DFT results

With r2SCAN+rVV10, we obtain for an O atom (bonded to N, and to Hf of the surface) of intact adsorbed N2O on amorphous HfO2 bearing 6.7 fluorine atoms per square nanometer (at a coverage of 0.84/nm²) (remark: one small patch, and a learned potential made the glass; the surface is metastable, as it has a lower form) a bond length d(O-N) of 1.19 angstrom, a d(O–Hf_surf) of 2.43 angstrom and a vertical offset Δz from the highest non-H atom of the pre-adsorption surface of -0.2 angstrom.